Simulation summary

Task: estimate the PW6B95-D3(BJ)//ωB97X-D3(BJ) result for the gas-phase formation of Al(CH3O)2(CH3) and CH4 from Al(CH3O)(CH3)2 and CH3OH by protonolysis.
Answer: enthalpy of reaction at 298 K -139.8 kJ/mol